Computed values

Task: estimate the r2SCAN+rVV10 result for the (001) face of Zr2Ti2C3 (C2/m, #12) (10.5 Å film).
Answer: surface energy σ 2.38 J m-2

Task: estimate the HSE12s result for the (001) face of AgZn4 (C2/m, #12) (5.5 Å film) (remark: doubtful: it includes the strain energy of another functional's geometry).
Answer: surface energy σ 0.97 J m-2

Q: What does WC give for the (110) face of Ba2Sr6Ca (C2/m, #12) (10.8 Å film) (remark: doubtful: it includes the strain energy of another functional's geometry)?
A: The surface energy σ is 0.43 J m-2.

Q: What does r²SCAN give for the (100) surface of Cs2AuMnBr6 (I4/mmm) (15.4 Å film)?
A: The surface energy σ is 0.13 J m-2.

Task: estimate the r²SCAN result for the (11-20) surface of Ru2IrCo (P-6m2) (4.0 Å film).
Answer: surface energy σ 2.92 J m-2

Task: estimate the r²SCAN result for the (11-20) face of SrGaSiH (P3m1, #156) (8.3 Å film).
Answer: surface energy σ 0.90 J m-2

Q: What does GGA-PBEsol give for the (110) surface of ZrMnRh2 (Fm-3m) (4.4 Å film)?
A: The surface energy σ is 1.92 J m-2.

Task: estimate the r²SCAN result for the (10-11) face of VW8Mo4 (R-3m, #166) (11.4 Å film).
Answer: surface energy σ 3.73 J m-2

Q: What does HSE give for the (100) surface of NbRuAu (Cmcm) (9.2 Å film) (remark: doubtful: it includes the strain energy of another functional's geometry)?
A: The surface energy σ is 2.25 J m-2.

Task: estimate the PBEsol+D3(BJ) result for the (001) surface of Mg4In4Sn (I4/mmm) (6.6 Å film) (remark: doubtful: it includes the strain energy of another functional's geometry).
Answer: surface energy σ 0.98 J m-2

Q: What does MEAM (force field) give for the (001) face of Mn (manganese) (Cmcm, #63) (13.1 Å film)?
A: The surface energy σ is 1.41 J m-2.

Q: What does MACE-MPA-0 (machine-learned potential) give for the (100) face of MgMnGe (P4/nmm, #129) (5.7 Å film)?
A: The surface energy σ is 1.08 J m-2.

Q: What does GGA-PBEsol give for the (001) face of Mo3Pt2N (P4132, #213) (6.8 Å film)?
A: The surface energy σ is 3.04 J m-2.

Task: estimate the DFT-LDA result for the (010) face of CdZn3S2Se2 (Cm, #8) (7.9 Å film) (remark: doubtful: it includes the strain energy of another functional's geometry).
Answer: surface energy σ 0.60 J m-2

Task: estimate the r²SCAN result for the (100) face of In2GaAs3 (Cmc21, #36) (12.3 Å film).
Answer: surface energy σ 0.52 J m-2

Task: estimate the EAM (force field) result for the (0001) face of Au3Ag (P63/mmc, #194) (4.8 Å film).
Answer: surface energy σ 0.92 J m-2

Q: What does HSEsol give for the (100) surface of IrSn4 (P4/nbm) (9.5 Å film) (remark: doubtful: it includes the strain energy of another functional's geometry)?
A: The surface energy σ is 1.20 J m-2.

Task: estimate the r²SCAN result for the (010) surface of CrPdAs (Pnma) (3.8 Å film).
Answer: surface energy σ 1.12 J m-2

Task: estimate the GGA-PBEsol result for the (001) surface of V3Ni2 (I4/mmm) (9.5 Å film).
Answer: surface energy σ 3.27 J m-2

Q: What does r2SCAN+rVV10 give for the (001) face of NbFeGe (Pnma, #62) (10.5 Å film)?
A: The surface energy σ is 1.91 J m-2.

Task: estimate the GGA-PBEsol result for the (010) face of GaAl4P4As (Cm, #8) (7.8 Å film).
Answer: surface energy σ 0.91 J m-2

Q: What does HSE give for the (110) face of Ca2PdIn (P4/mmm, #123) (9.9 Å film) (remark: doubtful: it includes the strain energy of another functional's geometry)?
A: The surface energy σ is 0.63 J m-2.

Task: estimate the MACE-MPA-0 (machine-learned potential) result for the (100) surface of Rb2PdP2 (Cmcm) (13.0 Å film).
Answer: surface energy σ 0.28 J m-2

Task: estimate the PET-OMat-S (machine-learned potential) result for the (100) face of CaTi2Ga4 (I4/mmm, #139) (10.2 Å film).
Answer: surface energy σ 1.37 J m-2